Computed values

When La2MoO6 (P-3) is calculated with r2SCAN, quasi-harmonic to first order, the mean linear thermal expansion at 300 K by r2SCAN is 13.8 10⁻⁶/K, the mean linear thermal expansion from 300 to 1000 K by r2SCAN is 14.9 10⁻⁶/K, the mean Grüneisen parameter at 300 K by r2SCAN is 2.12 and the thermal pressure coefficient at 300 K by r2SCAN is 5.50 MPa/K.
We ran r2SCAN, quasi-harmonic to first order on aragonite-type strontium carbonate and found that its mean linear thermal expansion at 300 K by r2SCAN is 18.7 10⁻⁶/K, its mean Grüneisen parameter at 300 K by r2SCAN is 1.61, its thermal pressure coefficient at 300 K by r2SCAN is 3.36 MPa/K, its thermal expansion along a at 300 K by r2SCAN is 36.7 10⁻⁶/K, its thermal expansion along b at 300 K by r2SCAN is 10.1 10⁻⁶/K and its thermal expansion along c at 300 K by r2SCAN is 9.4 10⁻⁶/K.
We ran r2SCAN+rVV10, quasi-harmonic to first order on CsCuTe4 (P2_12_12_1) and found that its mean linear thermal expansion at 300 K by r2SCAN is 23.8 10⁻⁶/K, its mean Grüneisen parameter at 300 K by r2SCAN is 1.03 and its thermal pressure coefficient at 300 K by r2SCAN is 1.19 MPa/K.
We ran r2SCAN, quasi-harmonic to first order on BOs5Re4 (P-6m2) and found that its mean linear thermal expansion at 300 K by r2SCAN is 4.7 10⁻⁶/K, its mean linear thermal expansion from 300 to 1000 K by r2SCAN is 5.0 10⁻⁶/K, its mean Grüneisen parameter at 300 K by r2SCAN is 2.01 and its thermal pressure coefficient at 300 K by r2SCAN is 5.65 MPa/K.
We ran r2SCAN, quasi-harmonic to first order on GePa2S (P4/mmm) and found that its mean linear thermal expansion at 300 K by r2SCAN is 6.9 10⁻⁶/K, its mean linear thermal expansion from 300 to 1000 K by r2SCAN is 7.7 10⁻⁶/K, its mean Grüneisen parameter at 300 K by r2SCAN is 1.43 and its thermal pressure coefficient at 300 K by r2SCAN is 2.50 MPa/K.
When molybdenum monocarbide (I4_1md) is calculated with r2SCAN, quasi-harmonic to first order, the mean linear thermal expansion at 300 K by r2SCAN is 4.0 10⁻⁶/K, the mean linear thermal expansion from 300 to 1000 K by r2SCAN is 5.1 10⁻⁶/K, the mean Grüneisen parameter at 300 K by r2SCAN is 1.51 and the thermal pressure coefficient at 300 K by r2SCAN is 4.27 MPa/K. As measured, MoC (hexagonal) has a linear thermal expansion coefficient of 5.76 10⁻⁶/K.